Computed values

At the r2SCAN level, CdZnSn2O6 (space group R3, #146) (-1.5% [11-20] uniaxial strain) shows a lattice parameter c of 14.53 angstrom, a volumetric mass density of 6.966 g/cc, a mean nearest-neighbour (NN) spacing of 2.057 angstrom, a shortest Sn nearest-neighbour distance of 2.028 angstrom, a d_max from Sn to its first coordination shell of 2.142 angstrom and a mean transverse normal strain of 0.579 %.